Computed values

- amorphous SiO₂ with 4.1 OH/nm², HfCl4 adsorbed on a full inhibitor layer of trimethoxy(propyl)silane (bound by Si(nPr)(OMe)3 + H* → SiC5H13O2* + CH4O; 2.8 per nm²), 1.45 nm² supercell, gas pressure 10 Pa: transition-state theory on optB88-vdW//r²SCAN+rVV10 (remark: not checked against measurements; one patch of a glass that a learned potential made; the slab has a lower form; with estimated vibrations) log10(θ) at adsorption-desorption equilibrium for the intact molecule, 250 °C, reactions ignored -5.1